Simulation summary

Within r2SCAN+rVV10, a single Co adatom on Ir-substituted Cu(100) (Ir in 1/4 of the top layer) (remark: the adatom is partly embedded, or the surface buckles under it; probably depends on the cell's size; the added element's arrangement is assumed) is found to have an energy change on exchange with a surface atom of -0.140 eV.
Within r2SCAN+rVV10, a single Co adatom on Ir-substituted Al(111) (Ir in 1/4 of the top layer) (remark: a lower site may have been missed; the adatom is metastable, as it's lower once it enters or rearranges the surface; the added element's arrangement is assumed) is found to have an energy change on exchange with a surface atom of -2.240 eV.
a single Re atom adsorbed on Ir(100) was studied in r2SCAN+rVV10, where its energy change on exchange with a surface atom equals -0.340 eV.
a single Co adatom on Ge-substituted Ta(110) (Ge in 1/4 of the top layer) was studied in r2SCAN+rVV10 (remark: the adatom is metastable, as it's lower once it enters or rearranges the surface; the clean slab's structure differs between functionals; the added element's arrangement is assumed), where its energy change on exchange with a surface atom equals -0.489 eV.